Computed values

- fourth transition state in the aqueous cleavage of the B-N bond of B(NH2)(OH)-NHB(NH2)2 (a cluster model of boron nitride) by water, 3 further explicit waters, in pure water, associative path; at this point: H transfer: B3LYP-D4/C-PCM B-N distance (bond to the leaving group) 1.666 Å, magnitude of the imaginary frequency 952 cm-1